Calculated properties

We ran ωB97X-D3(BJ) on the reaction of MoCl5 with HCOOH to form Mo(HCOO)Cl4 and HCl in the gas phase and found that its r(H–Cl) for the bond formed in the second product is 1.28 angstrom and its second-product Mayer bond order for the newly created H–Cl bond is 0.99.
We ran DFT-r2SCAN on an O atom (bonded to 2 In and 2 Zn at 1.92 to 2.13 Å) in amorphous In-Ga-Zn-O (In:Ga:Zn = 2:2:1) (defect-free, melt-quenched sample 1) (remark: such values missed their lab check; a learned potential made the glass) and found that its nuclear quadrupole coupling constant C_Q of ¹⁷O is 1.53 MHz and its quadrupolar asymmetry parameter η_Q is 0.54.
We ran RPBE//r²SCAN+rVV10 on the reaction AlI3* → Al vacancy + AlI3(g) at a top Al atom (originally bonded to 3 F and 3 O) on fluorinated α-Al2O3(0001), with 10.2 F per nm² (in a rebuilt form of the surface, 1.37 nm² cell) (remark: not checked against measurements; a state may be metastable; the starting site has a lower form; the surface has many rebuilt forms, and lower ones may exist) and found that its ΔE_des of the etch product is 1.14 eV.
When the reaction N-H* + HfCp(NMe2)3 → N-Hf(C5H5)(NMe2)2* + HNMe2 (HfCp(NMe2)3 = (cyclopentadienyl)tris(dimethylamido)hafnium) on a-Si3N4 with 4.3 F/nm² and 4.3 NH/nm² (A = 1.16 nm² per cell) is calculated with r²SCAN+rVV10 (remark: this method missed its lab check on barriers; crowded by its periodic images; its edge-sharing tetrahedra may be unusually reactive; one patch of a glass that a learned potential made; other bonds change too; the adsorbed molecule has a nearly broken bond; the slab has a lower form), the energy barrier with respect to the adsorbed state is 0.67 eV.
When a Zn atom (bonded to 4 O at 1.92 to 1.99 Å) (the higher in coupling of 2 such) in low-density a-InGaZnO4 model with ρ = 5.53 g·cm⁻³ (defect-free, melt-quenched sample 6) is calculated with LAK on r²SCAN geometries (remark: such values missed their lab check; a learned potential made the glass), the zinc-67 quadrupolar coupling C_Q is -8.0 MHz.
When the N_O substitutional defect in an Pt(111)/amorphous ZrO2/Pt(111) metal-insulator-metal stack (1.0 Å from the terminating plane of the electrode at interface 1, local bonding 1 Pt + 3 Zr, density per area 9.9×10¹³ cm⁻²) is calculated with LAK (remark: one site in one model; the defect moves or rebonds away from this site; includes a wider rearrangement of the stack; another form of the defect shifts it differently; run without spin; only its sign was checked against measurements), the electron injection barrier shift (positive = EWF increase) is -0.13 eV.
When antipolar orthorhombic (Pbca) ZrO2 with Yb on 18.8% of the cation sites and compensating vacancies on 4.69% of the O sites (stress-free, one quasi-random Zr26Yb6O61 cell) is calculated with DFT-r2SCAN (remark: not checked against measurements; the polar phase is strongly distorted; a more distorted form of the stress-free antipolar phase is lower), the total energy difference with respect to the polar Pca2_1 polymorph is 2.2 meV per formula unit.
When the band of the wag of GeH2 bonded to two Si (mixed with the twist of GeH2 bonded to two Si; one mode per cell) at the reacting site before the step Cl* + H* → HCl(g) (with both atoms from the first of two neighbouring top atoms that aren't dimerised (SiH-Cl and GeH-H); each site atom also has an outer H) on Si(001)-(2×1) surface terminated with hydrogen except at the reaction site (in-plane cell area of 2.4 nm²) is calculated with r²SCAN+rVV10 (remark: not checked against measurements; this method's intensities are noisy on Si and Ge, and weak ones by twofold or more), the out-of-plane IR intensity per cell is 0.0 km/mol.
We ran collision-limit rate theory on CCSD(T)//ωB97X-D3(BJ) on the abstraction reaction SiH3CH3 + Br → SiH2CH3 + HBr in the gas phase (remark: this method's rates of abstraction were about tenfold off measurements; no saddle was found, and the real rate may be far lower) and found that its common logarithm of an upper bound on the second-order rate coefficient in cm³ molecule⁻¹ s⁻¹ at 100 °C in the infinite-pressure limit is -10.7, its common logarithm of an upper bound on the second-order rate coefficient in cm³ molecule⁻¹ s⁻¹ at 200 °C in the infinite-pressure limit is -10.0, its common logarithm of an upper bound on the second-order rate coefficient in cm³ molecule⁻¹ s⁻¹ at 300 °C in the infinite-pressure limit is -9.7 and its common logarithm of an upper bound on the second-order rate coefficient in cm³ molecule⁻¹ s⁻¹ at 400 °C in the infinite-pressure limit is -9.5.
We ran r²SCAN with HSE06 band edges on Sb_As in gallium(III) arsenide (under the most favourable growth conditions for the dopant, Δμ_Sb = 0 eV and Δμ_As = -0.43 eV relative to the elemental phases) (remark: not checked against measurements) and found that its defect formation energy at the valence band maximum (q = 0) is 0.25 eV and its energy of defect formation with the Fermi level at the gap centre is 0.25 eV.
We ran transition-state theory on rev-vdW-DF2//r²SCAN+rVV10 on the reaction Ru(EtCp)2 → C14H17Ru* + H* (by C-H scission, on the surface's metal atoms; Ru(EtCp)2 = bis(ethylcyclopentadienyl)ruthenium) at a full inhibitor layer of butyltrihydroxysilane (bound by Si(nBu)(OH)3 → SiC4H11O3* + ½ H2; 5.6 per nm²) on pristine (100) surface of TiN (A = 1.78 nm², P = 10 Pa) (remark: not checked against measurements; a surface atom is drawn up, over an unknown barrier; from a constrained structure, not a true saddle; its electronic state is in doubt; the final products' energy is unknown; with estimated vibrations) and found that its log₁₀ of the net reaction rate per surface site (s⁻¹) at 150 °C, side reactions ignored is -101.7, its log₁₀ of the net reaction rate per surface site (s⁻¹) at 250 °C, side reactions ignored is -82.5 and its log₁₀ of the net reaction rate per surface site (s⁻¹) at 350 °C, side reactions ignored is -69.3.
We ran TASK on r²SCAN geometries on crystalline Si3Ge (P-4m2) with 7.5×10²⁰ cm⁻³ of Al impurities at 2.08% Si-site occupancy (ordered alloy, periodic array of neutral dopants, site beside 2 Si and 2 Ge, at the undoped r2SCAN lattice, site symmetry mm2, no spin-orbit coupling) (remark: not checked against measurements; another form is close in energy, and other methods may prefer it) and found that its rigid-band Fermi energy measured downward from the valence band edge of the dopant-free host at matched hole density is 0.318 eV and its g(E_F) of the undoped host in the rigid-band model at equal hole concentration is 4e+21 per eV per cm³.
We ran optB88-vdW on rev-vdW-DF2 geometries on an ordered monolayer of the aminosilane C10H17NSi (O-H* + R-SiMe2(NMe2) → O-SiMe2R* + HNMe2, R = phenyl) on α-quartz SiO2(0001) with 9.7 geminal silanols per nm² (2.44 molecules per nm², 2 per cell) (remark: this kind of calculation missed its lab check; such changes were mostly too negative) and found that its ΔΦ (vacuum level shift, no band bending) is -1.01 eV.
We ran DFT (LDA) on wurtzite AlN doped with 50% In on the cation sites (stress-free, single Al24In24N48 special quasirandom structure, lowest-barrier path found without constraints for polarization reversal in 48 formula units) (remark: not checked against measurements) and found that its activation barrier for ferroelectric switching is 95.7 meV per formula unit.
We ran ωB97M-V/SMD//B3LYP-D4 on the first transition state in the aqueous cleavage of the Si-Ge bond of Si(GeH3)(OH)2-GeH3 (a cluster model of SiGe) by HF with acetic acid (3 further explicit waters, etchant at 1 mol/L, its parts already together, associative path; at this point: Si-F forms and H transfer) and found that its Wiberg bond index of the Si–Ge bond to the leaving group is 0.92, its net atomic charge of the silicon centre from intrinsic atomic orbitals is 1.14 e, its IAO charge on the leaving Ge is 0.18 e and its forming-bond Si–F Wiberg index is 0.17.
We ran DFT-r2SCAN on F migration by the interstitial mechanism in Ta2N [P-31m] (at the highest saddle for diffusion within the (001) plane, F next to 4 Ta and 2 N) and found that its net Bader charge of fluorine is -0.88 e and its F Bader volume is 8.3 Å^3.
We ran optB88-vdW//rev-vdW-DF2 on CHOH* on PhEt-covered Ru(0001) (1.3 PhEt nm⁻²) (1.59 nm² cell, PhEt: ethylbenzene) (remark: the same calculation in rev-vdW-DF2 missed its lab check on clean surfaces; an adsorbed state may be short-lived; the clean surface's cell may differ in width) and found that its change in adsorption energy relative to the clean surface (positive = weaker binding) is 0.18 eV.
We ran transition-state theory on optB88-vdW//r²SCAN+rVV10 on HfI4 adsorbed on a full inhibitor layer of bis(dimethylamino)dimethylsilane (bound by SiMe2(NMe2)2 + H* → SiC4H12N* + C2H7N; 1.7 per nm²) on amorphous HfO2 with 6.7 OH per 100 Å² of surface (A = 1.19 nm², P = 10 Pa) (remark: not checked against measurements; one patch of a glass that a learned potential made; with estimated vibrations) and found that its log10 θ_mol,eq (fractional, non-reactive) at 250 °C is -7.4.
We ran PBEsol on rescaled r²SCAN geometries on a free-standing 1.07 nm thick (111) film of NiAl [Pm-3m] (13 atomic layers, both faces Al-terminated, with 7.1 O atoms/nm² adsorbed in an ordered layer on the top face, 300 K, current along [1-21]) (remark: not checked against measurements) and found that its Sharvin conductance per unit width is 6.86 G₀/nm, its ballistic conductance per unit cross-sectional area is 0.495 ×10¹⁵ S/m², its ballistic G/A as a fraction of the bulk value is 0.472, its electrical conductivity normalized to the bulk value for the same constant relaxation time is 0.383 and its G_bal/G_bal,clean along the same crystal direction is 0.725.
We ran ωB97M-V//PBE0-D3(BJ) on the gas-phase reaction SiH3OCH(CH2N(CH3)2)(CH3) → SiH3OCH(CH2NCH3)(CH3) + CH3 (remark: not checked against measurements) and found that its enthalpy of reaction at 298 K is 329.8 kJ/mol.
We ran DD-r²SCAN on Va_O in monoclinic gallia (O site with 3 Ga ligands, mean bond length 1.91 Å, net spin moment 0 μB when the charge is +2 and 1 μB when it is +1, metastable geometry at charge +2) (remark: one charge is never the lowest (negative U); from an extrapolated curve; such values missed their lab check) and found that its reorganization energy in charge state +1, from the optimized geometry of charge state +2 is 2.21 eV.
We ran scalar-relativistic Hartree-Fock on an isolated pair of neutral N and Pb atoms (lowest electronic state found, relative to the separate atoms) (remark: not checked against measurements; lacks spin-orbit coupling, which matters here) and found that its interatomic potential energy U(r) at r = 1.4 Å is 11.87 eV, its interatomic potential energy U(r) at r = 1.5 Å is 7.180 eV, its interatomic potential energy U(r) at r = 1.6 Å is 4.282 eV, its interatomic potential energy U(r) at r = 1.8 Å is 1.523 eV and its interatomic potential energy U(r) at r = 2 Å is 0.345 eV.
When perovskite BaTiO3 with 1 Ti vacancy and 2 O vacancies in 8 formula units (lowest arrangement found, stress-free, space group Cm, pseudocubic axes a ≤ b ≤ c, single domain at 0 K and fixed strain) is calculated with r²SCAN+rVV10 with PBEsol's Born charges and ε∞ (remark: this method missed its lab check; seems to include a switch that may be irreversible; the cell is polar, so this may be a frozen ferroelectric's response), the dielectric constant along b between fields of ±1 MV/cm is 148, the change in b-axis polarization from 0 to 1 MV/cm, for the stiffer sign of the field is 11.51 μC/cm2, the volumetric capacitive energy density at 1 MV cm⁻¹ along b, for the field sign giving the smaller induced polarization is 6.61 J/cm³, the induced polarisation along the b axis at 1 MV/cm (softer polarity) is 14.60 μC/cm2 and the stored energy density ∫E dP from 0 to 1 MV/cm along b, on the softer side of the P–E curve is 4.48 J/cm³.
We ran PBE0-D3(BJ)/SMD//B3LYP-D4 with 12 explicit outer waters on the aqueous half-reaction [MoO2F2(OH)(H2O)]⁻ + e⁻ ⇌ [MoOF2(OH)3]²⁻ (remark: the method's mean absolute error on like measurements is 0.19 V) and found that its standard reduction potential vs. SHE is -0.04 V.